We ran r2SCAN on monoclinic Au$_{3}$CsSe$_{2}$ [C2/m, #12] and found that its bulk modulus is 13 GPa.

When rhombohedral Ir$_{3}$CoLa$_{2}$ [R-3m, #166] is calculated with MACE-MPA-0 (machine-learned potential), the bulk modulus is 155 GPa.

We ran MEAM (force field) on tetragonal PdCo$_{6}$ [I4/mmm, #139] and found that its bulk modulus is 212 GPa.

We ran PET-OMat-S (machine-learned potential) on SrRuIrGa2 [I-4m2] and found that its bulk modulus is 68 GPa.

When orthorhombic Sn$_{3}$Sc$_{4}$Mg$_{2}$Si [Amm2, #38] is calculated with PET-OMat-S (machine-learned potential), the bulk modulus is 71 GPa.

We ran PBEsol on trigonal PtRu$_{6}$ [P-3m1, #164] and found that its bulk modulus is 336 GPa.

We ran r2SCAN on rhombohedral VTa$_{2}$N$_{3}$ [R32, #155] and found that its bulk modulus is 354 GPa.

We ran SevenNet-0 (machine-learned potential) on CaZnCdTeO6 [R3] and found that its bulk modulus is 122 GPa.

When trigonal Al$_{2}$AgAu$_{2}$Ca [P-3m1, #164] is calculated with PBEsol, the bulk modulus is 73 GPa.

When orthorhombic ZnLa$_{2}$Ca [Immm, #71] is calculated with PBEsol, the bulk modulus is 33 GPa.

We ran rigid-ion Morse (force field) on Ba5SrZrO8 [Immm] and found that its bulk modulus is 59 GPa.

When TiPtO4 [I41md] is calculated with SevenNet-0 (machine-learned potential), the bulk modulus is 205 GPa.

We ran PBEsol on SrAg2InGa [Imm2] and found that its bulk modulus is 59 GPa.

When tetragonal PdLaGeP [P4/nmm, #129] is calculated with PBEsol, the bulk modulus is 89 GPa.

We ran PBEsol on YPdNiIn [F-43m] and found that its bulk modulus is 117 GPa.

We ran PET-MAD-S 1.6 (machine-learned potential) on cubic Ti$_{4}$N [Pm-3m, #221] and found that its bulk modulus is 157 GPa.